Formula, Case, Functional, Remark, Distance from the attacked Si to the leaving N [Å], Distance from the attacked Si to the molecule's attacking H [Å], Distance from the molecule's attacking H to the transferred H [Å], Distance from the leaving N to the transferred H [Å]
Si₄₀O₄₀N₁₈C₁₀H₁₄ model of amorphous SiOCN with 11 at.% hydrogen, "reaction Si-N + H2 → Si-H + H-N of one molecule with one Si-N bond, at one 1.71 Å bond picked as typical, with the attacked Si bonded to 1 O and 3 N, and the leaving N to 3 Si at angles of 117° and 135° to the bond, in the product", r2SCAN+rVV10, the glass is a bond-switching model; the attacked bond doesn't fully break, 1.88, 1.51, 3.21, 1.03